Simulation summary

Task: estimate the r2SCAN+rVV10 result for one Nb atom on free-standing monolayer 1H-MoS2 with Re in place of one Mo (at the transition state for passing through).
Answer: distance of closest approach between Nb and Re atoms 2.56 Å and deformation energy of the sheet 7.47 eV